DFT results

ωB97M-V//ωB97X-D3(BJ) gives the gas-phase ligand exchange Si(CH3)3(N(CH3)2) + Al(CH3)3 → Si(CH3)4 + Al(N(CH3)2)(CH3)2 an Eckart κ(T) for the highest transition state at T = 100 °C of 1, an Eckart κ(T) for the highest transition state at T = 200 °C of 1, an Eckart κ(T) for the highest transition state at T = 300 °C of 1 and an Eckart κ(T) for the highest transition state at T = 400 °C of 1.

ωB97M-V//ωB97X-D3(BJ) gives the gas-phase reaction Hf(CH3O)(MeCp)2(CH3) + SiH3OH → Hf(OSiH3)(CH3O)(MeCp)2 + CH4 (second reactant: a molecular model of a lone silanol, in its smallest model; surface modeled: silica) an Eckart κ(T) for the highest transition state at T = 100 °C of 2, an Eckart κ(T) for the highest transition state at T = 200 °C of 1.5, an Eckart κ(T) for the highest transition state at T = 300 °C of 1.3 and an Eckart κ(T) for the highest transition state at T = 400 °C of 1.2.

ωB97M-V//ωB97X-D3(BJ) predicts that the gas-phase silylation CuI + Si2H6 → Cu(SiH3) + SiH3I has an Eckart κ(T) for the highest transition state at T = 100 °C of 1, an Eckart κ(T) for the highest transition state at T = 200 °C of 1, an Eckart κ(T) for the highest transition state at T = 300 °C of 1 and an Eckart κ(T) for the highest transition state at T = 400 °C of 1.

ωB97M-V//ωB97X-D3(BJ) gives the gas-phase reaction Ru(chd)(CO)2 + C6H5OH → RuH(OC6H5)(chd)(CO)2 (second reactant: a molecular model of a phenolic hydroxyl; surface modeled: an oxidised carbon mask, or a resist; chd: 1,3-cyclohexadiene) an Eckart κ(T) for the highest transition state at T = 100 °C of 2.6, an Eckart κ(T) for the highest transition state at T = 200 °C of 1.8, an Eckart κ(T) for the highest transition state at T = 300 °C of 1.5 and an Eckart κ(T) for the highest transition state at T = 400 °C of 1.3.

ωB97M-V//ωB97X-D3(BJ) predicts that the gas-phase ligand exchange Nb((CH3)3CN)(N(CH3)2)3 + SiH2Cl2 → Nb((CH3)3CN)(N(CH3)2)2Cl + SiH2ClN(CH3)2 has an Eckart κ(T) for the highest transition state at T = 100 °C of 1, an Eckart κ(T) for the highest transition state at T = 200 °C of 1, an Eckart κ(T) for the highest transition state at T = 300 °C of 1 and an Eckart κ(T) for the highest transition state at T = 400 °C of 1.

ωB97M-V//ωB97X-D3(BJ) gives the gas-phase silylation MoCp(CO)2(NO) + SiH4 → Mo(SiH3)(CO)2(NO) + CpH an Eckart κ(T) for the highest transition state at T = 100 °C of 1, an Eckart κ(T) for the highest transition state at T = 200 °C of 1, an Eckart κ(T) for the highest transition state at T = 300 °C of 1 and an Eckart κ(T) for the highest transition state at T = 400 °C of 1.

ωB97M-V//ωB97X-D3(BJ) gives the gas-phase reaction Ru(chd)(CO)2 + SiF(OH)(OSiH3)2 → RuH(OSiF(OSiH3)2)(chd)(CO)2 (second reactant: a molecular model of a silanol beside a fluoride; surface modeled: silica; chd: 1,3-cyclohexadiene) an Eckart κ(T) for the highest transition state at T = 100 °C of 2.7, an Eckart κ(T) for the highest transition state at T = 200 °C of 1.8, an Eckart κ(T) for the highest transition state at T = 300 °C of 1.5 and an Eckart κ(T) for the highest transition state at T = 400 °C of 1.3.

ωB97M-V//ωB97X-D3(BJ) predicts that the gas-phase abstraction NiCl2 + CH3 → NiCl + CH3Cl has an Eckart κ(T) for the highest transition state at T = 100 °C of 1, an Eckart κ(T) for the highest transition state at T = 200 °C of 1, an Eckart κ(T) for the highest transition state at T = 300 °C of 1 and an Eckart κ(T) for the highest transition state at T = 400 °C of 1.

ωB97M-V//ωB97X-D3(BJ) predicts that the gas-phase reaction Al(CH3CH(CH3)O)(CH3)2 + cyclo[OSiH2OSiH2OSiH2OSiH2] → Al(OSiH2OSiH2OSiH2OSiH2CH3)(CH3CH(CH3)O)(CH3) (second reactant: a molecular model of a siloxane ring of four Si; surface modeled: silica) has an Eckart κ(T) for the highest transition state at T = 100 °C of 1, an Eckart κ(T) for the highest transition state at T = 200 °C of 1, an Eckart κ(T) for the highest transition state at T = 300 °C of 1 and an Eckart κ(T) for the highest transition state at T = 400 °C of 1.

ωB97M-V//ωB97X-D3(BJ) predicts that the gas-phase ligand exchange Ru(Me-amd)2(CO)2 + Si2H6 → RuH(Me-amd)(CO)2 + CH3NC(CH3)N(CH3)SiH2SiH3 (Me-amd: N,N'-dimethylacetamidinate) has an Eckart κ(T) for the highest transition state at T = 100 °C of 1, an Eckart κ(T) for the highest transition state at T = 200 °C of 1, an Eckart κ(T) for the highest transition state at T = 300 °C of 1 and an Eckart κ(T) for the highest transition state at T = 400 °C of 1.

ωB97M-V//ωB97X-D3(BJ) gives the gas-phase ligand exchange between Nb(N(CH3)2)5 and SiH4 yielding Nb(N(CH3)2)4(SiH3) and HN(CH3)2 an Eckart κ(T) for the highest transition state at T = 100 °C of 4.8, an Eckart κ(T) for the highest transition state at T = 200 °C of 2.4, an Eckart κ(T) for the highest transition state at T = 300 °C of 1.8 and an Eckart κ(T) for the highest transition state at T = 400 °C of 1.5.

ωB97M-V//ωB97X-D3(BJ) predicts that the gas-phase ligand exchange Cu(acac)2 + AlH(CH3)2 → CuH(acac) + Al(acac)(CH3)2 (acac: acetylacetonate) has an Eckart κ(T) for the highest transition state at T = 100 °C of 1, an Eckart κ(T) for the highest transition state at T = 200 °C of 1, an Eckart κ(T) for the highest transition state at T = 300 °C of 1 and an Eckart κ(T) for the highest transition state at T = 400 °C of 1.

ωB97M-V//ωB97X-D3(BJ) gives the addition channel of the gas-phase RuOF4 + NH3 reaction leading to Ru(NH2)(OH)F4 (remark: spin-contaminated) a triplet-path quantum tunneling correction factor (Eckart method, highest TS, T = 100 °C) of 32, a triplet-path quantum tunneling correction factor (Eckart method, highest TS, T = 200 °C) of 5.8, a triplet-path quantum tunneling correction factor (Eckart method, highest TS, T = 300 °C) of 3 and a triplet-path quantum tunneling correction factor (Eckart method, highest TS, T = 400 °C) of 2.2.

ωB97M-V//ωB97X-D3(BJ) gives the gas-phase reaction RuO4 + HOSiH2OSiH2OH → RuO3(OSiH2OSiH2OH)(OH) (path: proton relay through the neighboring OH; second reactant: a molecular model of a pair of neighbouring silanols; surface modeled: silica) an Eckart κ(T) for the highest transition state at T = 100 °C of 1.5, an Eckart κ(T) for the highest transition state at T = 200 °C of 1.3, an Eckart κ(T) for the highest transition state at T = 300 °C of 1.2 and an Eckart κ(T) for the highest transition state at T = 400 °C of 1.1.

ωB97M-V//ωB97X-D3(BJ) predicts that the gas-phase reaction MoO2Br2 + SiH3NHSiH3 → MoO(N(SiH3)2)(OH)Br2 (second reactant: a molecular model of an imide bridge; surface modeled: silicon nitride) has an Eckart κ(T) for the highest transition state at T = 100 °C of 3.4, an Eckart κ(T) for the highest transition state at T = 200 °C of 2, an Eckart κ(T) for the highest transition state at T = 300 °C of 1.6 and an Eckart κ(T) for the highest transition state at T = 400 °C of 1.4.

ωB97M-V//ωB97X-D3(BJ) gives the homogeneous gas-phase silylation step TaI5 + SiH4 → Ta(SiH3)I4 + HI an Eckart κ(T) for the highest transition state at T = 100 °C of 1, an Eckart κ(T) for the highest transition state at T = 200 °C of 1, an Eckart κ(T) for the highest transition state at T = 300 °C of 1 and an Eckart κ(T) for the highest transition state at T = 400 °C of 1.

ωB97M-V//ωB97X-D3(BJ) (ωB97X-V for some structures) gives the gas-phase reaction MoOCl4 + SiF(OH)(OSiH3)2 → Mo(OSiF(OSiH3)2)(OH)Cl4 (second reactant: a molecular model of a silanol beside a fluoride; surface modeled: silica) an Eckart κ(T) for the highest transition state at T = 100 °C of 2.6, an Eckart κ(T) for the highest transition state at T = 200 °C of 1.8, an Eckart κ(T) for the highest transition state at T = 300 °C of 1.5 and an Eckart κ(T) for the highest transition state at T = 400 °C of 1.3.

ωB97M-V//ωB97X-D3(BJ) predicts that the metathesis reaction MoCl5 + Si2H6 → MoHCl4 + SiH3SiH2Cl in the gas phase has an Eckart κ(T) for the highest transition state at T = 100 °C of 1, an Eckart κ(T) for the highest transition state at T = 200 °C of 1, an Eckart κ(T) for the highest transition state at T = 300 °C of 1 and an Eckart κ(T) for the highest transition state at T = 400 °C of 1.

ωB97M-V//ωB97X-D3(BJ) gives the gas-phase protolysis InCp + HCOOH → In(HCOO) + CpH an Eckart κ(T) for the highest transition state at T = 100 °C of 4.6, an Eckart κ(T) for the highest transition state at T = 200 °C of 2.5, an Eckart κ(T) for the highest transition state at T = 300 °C of 1.8 and an Eckart κ(T) for the highest transition state at T = 400 °C of 1.6.

ωB97M-V//ωB97X-D3(BJ) gives the metathesis reaction PtF6 + AlCl3 → PtClF5 + AlCl2F in the gas phase an Eckart κ(T) for the highest transition state at T = 100 °C of 1, an Eckart κ(T) for the highest transition state at T = 200 °C of 1, an Eckart κ(T) for the highest transition state at T = 300 °C of 1 and an Eckart κ(T) for the highest transition state at T = 400 °C of 1.

ωB97M-V//ωB97X-D3(BJ) gives the gas-phase reaction MoO2Br2 + HOSiH2OSiH2OH → MoO(OSiH2OSiH2OH)(OH)Br2 (path: proton relay through the neighboring OH; second reactant: a molecular model of a pair of neighbouring silanols; surface modeled: silica) an Eckart κ(T) for the highest transition state at T = 100 °C of 1.1, an Eckart κ(T) for the highest transition state at T = 200 °C of 1.1, an Eckart κ(T) for the highest transition state at T = 300 °C of 1 and an Eckart κ(T) for the highest transition state at T = 400 °C of 1.

ωB97M-V//ωB97X-D3(BJ) predicts that the gas-phase reaction TaI5 + CH3OH → Ta(CH3O)I4 + HI has an Eckart κ(T) for the highest transition state at T = 100 °C of 1, an Eckart κ(T) for the highest transition state at T = 200 °C of 1, an Eckart κ(T) for the highest transition state at T = 300 °C of 1 and an Eckart κ(T) for the highest transition state at T = 400 °C of 1.

ωB97M-V//ωB97X-D3(BJ) predicts that the gas-phase abstraction TiCpCl3 + CH3 → TiCpCl2 + CH3Cl has an Eckart κ(T) for the highest transition state at T = 100 °C of 1.4, an Eckart κ(T) for the highest transition state at T = 200 °C of 1.2, an Eckart κ(T) for the highest transition state at T = 300 °C of 1.1 and an Eckart κ(T) for the highest transition state at T = 400 °C of 1.1.

ωB97M-V//ωB97X-D3(BJ) gives the gas-phase reaction WO2Cl2 + CH3OH → WO2(CH3O)Cl + HCl an Eckart κ(T) for the highest transition state at T = 100 °C of 1.3, an Eckart κ(T) for the highest transition state at T = 200 °C of 1.2, an Eckart κ(T) for the highest transition state at T = 300 °C of 1.1 and an Eckart κ(T) for the highest transition state at T = 400 °C of 1.1.